Calculated properties

According to LDA, rock-salt ScN (space group Fm$\bar{3}$m, No. 225) (+4.5% biaxial strain in the (001) plane) has a computed E$_{g}$ of 0.0 eV. As measured, unstrained ScN (Fm-3m) has a band gap of 0.9 eV.
At the PBEsol level, rhombohedral Cd1 S4 Se1 Zn4 (space group R3m, No. 160) shows a computed E$_{g}$ (direct) of 1.359 eV.